{"compound": "monoclinic Ge11 O48 Ru1 Si12", "space_group": "C2", "method": "DFT-r2SCAN", "crystallographic density D_x [g/cm^3]": 3.54, "energy relative to competing phases [meV atom⁻¹]": 91, "cohesive energy [eV/atom]": 5.62}
{"compound": "TiRuTe", "space_group": "F-43m", "method": "DFT-PBEsol", "crystallographic density D_x [g/cm^3]": 8.24, "energy relative to competing phases [meV atom⁻¹]": 52}
{"compound": "orthorhombic Ge1 Mo1 Si1", "space_group": "Cmcm", "method": "DFT-r2SCAN", "crystallographic density D_x [g/cm^3]": 7.67, "cohesive energy [eV/atom]": 4.98, "D(E_F) [per eV per atom]": 0.073}
{"compound": "tetragonal F2 In1 K1 O2", "space_group": "P4_2/mmc", "method": "DFT-r2SCAN", "crystallographic density D_x [g/cm^3]": 4.66, "energy relative to competing phases [meV atom⁻¹]": 306, "cohesive energy [eV/atom]": 3.66}